isolated neutral Mg–Cu diatomic system, lowest electronic state found, head-on collision, by centre-of-mass energy | scalar-relativistic PBE0 (remark: not checked against measurements) | distance of closest approach at 1000 eV 0.4399 Å | distance of closest approach at 3000 eV 0.2908 Å
an isolated pair of neutral S and Rh atoms, lowest electronic state found, head-on collision, by centre-of-mass energy | scalar-relativistic LDA (remark: not checked against measurements) | distance of closest approach at 1000 eV 0.546 Å | distance of closest approach at 3000 eV 0.374 Å
isolated neutral Cr–Lu diatomic system, lowest electronic state found, head-on collision, by centre-of-mass energy | scalar-relativistic ωB97M-V (remark: not checked against measurements) | distance of closest approach at 1000 eV 0.620 Å | distance of closest approach at 3000 eV 0.4476 Å
an isolated pair of neutral Rb and La atoms, lowest electronic state found, head-on collision, by centre-of-mass energy | scalar-relativistic LDA (remark: not checked against measurements) | distance of closest approach at 1000 eV 0.697 Å | distance of closest approach at 3000 eV 0.4943 Å